Computed values

Compound & Symmetry & Case & Functional & DOS near E$_F$ (about ±0.4 eV) [states/eV per atom] \\
\hline
Al$_4$Co$_4$TaTi$_3$ & Pmm2 & - & DFT (r2SCAN) & 0.916 \\
MoTaCr$_2$C$_4$ & Pmm2 & Pmm2-ordered, unlike-pair fraction 22% & TM & 0.506 \\